Computed values

We ran r2SCAN+U on CrO24P6Sb3 in R3 and found that its mean on site force constant (Cr) is 390 N/m, its mean on site force constant (Sb) is 644 N/m, its mean on site force constant (P) is 1015 N/m and its mean on site force constant (O) is 375 N/m.
We ran r2SCAN+U on CrMg2O8V3 in R-3 and found that its mean on site force constant (Mg) is 198 N/m, its mean on site force constant (Cr) is 352 N/m, its mean on site force constant (V) is 311 N/m and its mean on site force constant (O) is 226 N/m.
We ran r²SCAN on C36 Laves phase Fe2Sc and found that its mean on site force constant (Sc) is 123 N/m and its mean on site force constant (Fe) is 141 N/m.
We ran r2SCAN+rVV10 on F4OW in I4 and found that its mean on site force constant (W) is 992 N/m, its mean on site force constant (O) is 356 N/m and its mean on site force constant (F) is 199 N/m.
When cubic pyrochlore Ca2O7Ta2 is calculated with r²SCAN, the mean on site force constant (Ca) is 101 N/m, the mean on site force constant (Ta) is 484 N/m and the mean on site force constant (O) is 216 N/m.
We ran r²SCAN on AlBiO6Rh in P-31c and found that its mean on site force constant (Bi) is 250 N/m, its mean on site force constant (Al) is 264 N/m, its mean on site force constant (Rh) is 598 N/m and its mean on site force constant (O) is 206 N/m.
When Cl3NPr4S3 in P6_3mc is calculated with r²SCAN, the mean on site force constant (Pr) is 144 N/m, the mean on site force constant (N) is 195 N/m, the mean on site force constant (S) is 94 N/m and the mean on site force constant (Cl) is 56 N/m.
When Na2O2Zn in P2_1/c is calculated with r²SCAN, the mean on site force constant (Na) is 61 N/m, the mean on site force constant (Zn) is 186 N/m and the mean on site force constant (O) is 144 N/m.
We ran r²SCAN on AsCuEu in P6_3/mmc and found that its mean on site force constant (Eu) is 75 N/m, its mean on site force constant (Cu) is 84 N/m and its mean on site force constant (As) is 120 N/m.
When X2-O5Sc2Si is calculated with r²SCAN, the mean on site force constant (Sc) is 249 N/m, the mean on site force constant (Si) is 748 N/m and the mean on site force constant (O) is 282 N/m.
When AlLaO3 in Imma is calculated with r²SCAN, the mean on site force constant (La) is 195 N/m, the mean on site force constant (Al) is 318 N/m and the mean on site force constant (O) is 206 N/m.
When Ca3O6U in P2_1/c is calculated with r²SCAN, the mean on site force constant (Ca) is 128 N/m, the mean on site force constant (U) is 684 N/m and the mean on site force constant (O) is 154 N/m.